Crystal	Symmetry	System	Method	Remark	Work function [eV]
tetragonal Sc4IrBi2 (100)	I4/mcm	11.0 Å thick	GGA-PBEsol	-	3.79
CoPd2Al3	P4/mmm	(110) surface, 8.2 Å film	HSE06 hybrid DFT	doubtful	4.87
Rh3Sn4	-	(100) film, about 12 Å thick, with Cu for the outermost Rh	rVV10	-	4.53
UPb<sub>2</sub>(1 0 0)	Cmmm, no. 65	9.0 Å thick layer	r2SCAN meta-GGA	-	3.89
Hf<sub>3</sub>Co<sub>2</sub>NiSi<sub>3</sub>(11-20)	P3m1, no. 156	5.9 Å thick layer	HSE06 hybrid DFT	-	4.10
Pt	-	(111) film, approximately 9 Å thick	HISS	-	5.95
ordered CoSn<sub>0.5</sub>Ge<sub>0.5</sub>(0 1 0)	P2<sub>1</sub>/c, no. 14	9.4 Å thick layer	GGA-PBEsol	-	4.41
V3Mo2Rh	P4/mmm	(110) surface, 4.3 Å film	DFT-LDA	-	4.44